(001)-oriented polar orthorhombic ZrO2 (space group Pca2_1) between short-circuited (110)-oriented molybdenum electrodes, 8 cation planes thick, bcc Mo strained to fit the film, abrupt single-domain model, polarization counted from cubic fluorite, with 1/2 O removed and 1/2 N added for each outermost cation at its top interface by PBEsol on r2SCAN+rVV10 geometries (remark: not checked against measurements; such voltages were far off in lab checks, mostly with the wrong sign) => built-in voltage V_bi (top minus bottom electron barrier, D = 0) -0.38 V
(001)-oriented polar orthorhombic Hf0.5Zr0.5O2 (space group Pca2_1) between short-circuited (110)-oriented molybdenum electrodes, 8 cation planes thick, ordered alloy, bcc Mo strained to fit the film, abrupt single-domain model, polarization counted from cubic fluorite, with 1/2 O removed and 1/2 F added for each outermost cation at its top interface by LDA on r2SCAN+rVV10 geometries (remark: not checked against measurements; such voltages were far off in lab checks, mostly with the wrong sign) => built-in voltage V_bi (top minus bottom electron barrier, D = 0) 0.01 V